* Tl2Pt3SeS3 (#6): r2SCAN+rVV10 net magnetic moment μ 0.00 μB/atom